{"compound": "P_Si at the a-Ti0.50(Si,Ge)0.50/Si0.5Ge0.5 contact (sample 14, plane 2, site 1, neighbours: 2 Ge, 2 Si)", "method": "PET-MAD (a learned potential, unrelaxed)", "energy change on segregation from the bulk [eV]": -0.501}
{"compound": "In_Si at the a-Ti0.50(Si,Ge)0.50/Si0.5Ge0.5 contact (sample 17, plane 4, site 1, neighbours: 2 Ge, 2 Si)", "method": "r²SCAN (VASP, relaxed, k points: 6, spin orbit: False)", "energy change on segregation from the bulk [eV]": -0.341, "ΔΦBn [eV]": 0.455, "change in volume relative to the undoped structure [Å^3]": 6.92}
{"compound": "sulfur dopant occupying germanium site 4 in atomic plane 1, surrounded by 1 Ti, 2 Ge and 2 Si atoms, in sample 5 of the interface between Si0.5Ge0.5 and amorphous Ti0.50(Si,Ge)0.50", "method": "PET-MAD (a learned potential, unrelaxed)", "energy change on segregation from the bulk [eV]": -0.893}
{"compound": "Sb-doped a-Ti0.50Si0.50/Si contact (sample 3, dopant on Si site 4 in the film, coordination 7 Ti + 3 Si)", "method": "HSE06+SOC", "energy change on segregation from the bulk [eV]": 0.515, "ΔΦBn [eV]": 0.00535}
{"compound": "silicon contacted by amorphous Ti0.50Si0.50 (wide sample 6) with the Si atom at site 5 of plane 1 (first neighbours: 1 Ti, 4 Si) replaced by P", "method": "PET-MAD (a learned potential, unrelaxed)", "energy change on segregation from the bulk [eV]": -0.0855}
{"compound": "Sb for Si in plane 1 (site 5, with 4 Ti and 2 Si as neighbours) at a contact of amorphous Ti0.50(Si,Ge)0.50 on Si0.5Ge0.5, wide sample 4", "method": "r²SCAN (our DFT code, on VASP's structure)", "energy change on segregation from the bulk [eV]": -0.701, "ΔΦBn [eV]": 0.0023}
{"compound": "aluminum impurity occupying silicon site 2 in plane 5, surrounded by 4 Si, at an amorphous Ti0.50Si0.50 contact on silicon (sample 20)", "method": "HSE06+SOC", "energy change on segregation from the bulk [eV]": -0.257, "ΔΦBn [eV]": 1.20}
{"compound": "substitutional B dopant on the Si site with 5 Ti and 1 Si neighbours (site 9) in an amorphous Ti0.50(Si,Ge)0.50 contact layer on Si0.5Ge0.5 (sample 12)", "method": "r²SCAN (VASP, relaxed)", "energy change on segregation from the bulk [eV]": 0.337, "ΔΦBn [eV]": 0.00131, "change in volume relative to the undoped structure [Å^3]": -0.907}
{"compound": "a-Ti0.33(Si,Ge)0.67/Si0.5Ge0.5 junction (sample 3) with one Ge atom of the amorphous film (site 3, next to 4 Ti and 2 Si) replaced by Ga", "method": "r²SCAN (VASP, relaxed)", "energy change on segregation from the bulk [eV]": -0.203, "ΔΦBn [eV]": 0.135, "change in volume relative to the undoped structure [Å^3]": 0.450}
{"compound": "As for Ge in plane 2 (site 4, with 2 Ti, 2 Ge and 1 Si as neighbours) at a contact of amorphous Ti0.50(Si,Ge)0.50 on Si0.5Ge0.5, sample 10", "method": "PET-MAD (a learned potential, unrelaxed)", "energy change on segregation from the bulk [eV]": -0.37}
{"compound": "B-doped a-Ti0.50Si0.50/Si contact (sample 14, dopant on Si site 2 in the film, coordination 4 Ti + 2 Si)", "method": "HSE06 (our DFT code, unrelaxed)", "energy change on segregation from the bulk [eV]": -1.45, "ΔΦBn [eV]": 0.0398}
{"compound": "In for Si in plane 2 (site 3, with 4 Si as neighbours) at a contact of amorphous Ti0.33Si0.67 on Si, sample 4", "method": "HSE06+SOC", "energy change on segregation from the bulk [eV]": -0.788, "ΔΦBn [eV]": 0.370}
{"compound": "arsenic impurity occupying silicon site 1 in plane 2, surrounded by 4 Si, at an amorphous Ti0.50Si0.50 contact on silicon (sample 14)", "method": "PET-MAD (a learned potential, unrelaxed)", "energy change on segregation from the bulk [eV]": -0.249}
{"compound": "Sn_Si at the a-Ti0.62(Si,Ge)0.38/Si0.5Ge0.5 contact (sample 3, plane 1, site 1, neighbors: 3 Ti, 2 Ge, 1 Si)", "method": "HSE06 (VASP, unrelaxed)", "energy change on segregation from the bulk [eV]": -0.418, "ΔΦBn [eV]": -0.0136}
{"compound": "atom of tin inserted among 4 Ti and 5 Si neighbours in a void of the amorphous Ti0.50Si0.50 contact film on Si (sample no. 23, site no. 1)", "method": "HSE06+SOC", "energy change on segregation from the bulk [eV]": -0.196, "ΔΦBn [eV]": -0.236}
{"compound": "sample 2 of silicon contacted by amorphous Co0.50Si0.50 with the Si atom at site 4 of plane 2 (adjacent to 1 Co and 4 Si) replaced by S", "method": "r²SCAN (VASP, relaxed)", "energy change on segregation from the bulk [eV]": -1.64, "ΔΦBn [eV]": -0.553, "change in volume relative to the undoped structure [Å^3]": 6.09}
{"compound": "interstitial S in the amorphous film of an a-Ti0.50Si0.50/Si contact (site 1, 2 Ti and 5 Si neighbors, wide sample 8)", "method": "PET-MAD (a learned potential, unrelaxed)", "energy change on segregation from the bulk [eV]": 0.771}
{"compound": "Ga-doped a-Ti0.50Si0.50/Si contact (sample 11, dopant on Si site 1 in the film, coordination 6 Ti + 2 Si)", "method": "r²SCAN (VASP, relaxed)", "energy change on segregation from the bulk [eV]": -0.798, "ΔΦBn [eV]": 0.0173, "change in volume relative to the undoped structure [Å^3]": 0.745}
{"compound": "Sn_Ge at the a-Ni0.50(Si,Ge)0.50/Si0.5Ge0.5 interface (layer 3, site 4, neighbors: 4 Si, sample 2)", "method": "HSE06+SOC", "energy change on segregation from the bulk [eV]": -0.103, "ΔΦBn [eV]": 0.00553}
{"compound": "Se-doped a-Ti0.50Si0.50/Si contact (sample 3, dopant on Si site 4 in the film, coordination 7 Ti + 3 Si)", "method": "PET-MAD (a learned potential, unrelaxed)", "energy change on segregation from the bulk [eV]": -0.569}
{"compound": "Se for Ge in plane 1 (site 3, with 1 Ti, 2 Ge and 1 Si as neighbours) at a contact of amorphous Ti0.33(Si,Ge)0.67 on Si0.5Ge0.5, sample 2", "method": "r²SCAN (our DFT code, unrelaxed)", "energy change on segregation from the bulk [eV]": -1.62, "ΔΦBn [eV]": -0.609}
{"compound": "sample 3 of silicon contacted by amorphous Ni0.50Si0.50 with the Si atom at site 3 of plane 1 (adjacent to 1 Ni and 3 Si) replaced by In", "method": "PET-MAD (a learned potential, unrelaxed)", "energy change on segregation from the bulk [eV]": -0.108}
{"compound": "C in a void of the film (site 1, with 1 Ti and 1 Si as neighbours) at a contact of amorphous Ti0.50Si0.50 on Si, wide sample 8", "method": "r²SCAN (VASP, relaxed)", "energy change on segregation from the bulk [eV]": -0.651, "ΔΦBn [eV]": 0.00224, "change in volume relative to the undoped structure [Å^3]": 4.06}
{"compound": "boron impurity occupying silicon site 2 in plane 4, surrounded by 4 Si, at an amorphous Co0.50Si0.50 contact on silicon (sample 1)", "method": "r²SCAN (VASP, relaxed)", "energy change on segregation from the bulk [eV]": -0.158, "ΔΦBn [eV]": 0.416, "change in volume relative to the undoped structure [Å^3]": -10.8}
{"compound": "S for Ge in plane 1 (site 4, with 2 Ti and 3 Ge as neighbours) at a contact of amorphous Ti0.50Ge0.50 on Ge, sample 3", "method": "r²SCAN (VASP, relaxed, force limit: 0.01)", "energy change on segregation from the bulk [eV]": -1.96, "ΔΦBn [eV]": -0.288, "change in volume relative to the undoped structure [Å^3]": -3.70}
{"compound": "Sb for Si in plane 5 (site 1, with 4 Si as neighbours) at a contact of amorphous Mo0.33Si0.67 on Si, sample 3", "method": "HSE06+SOC", "energy change on segregation from the bulk [eV]": -0.545, "ΔΦBn [eV]": -1.33}
{"compound": "B for Si in plane 3 (site 1, with 4 Si as neighbours) at a contact of amorphous Zr0.50Si0.50 on Si, sample 4", "method": "r²SCAN (VASP, relaxed)", "energy change on segregation from the bulk [eV]": -0.946, "ΔΦBn [eV]": 0.350, "change in volume relative to the undoped structure [Å^3]": -13.6}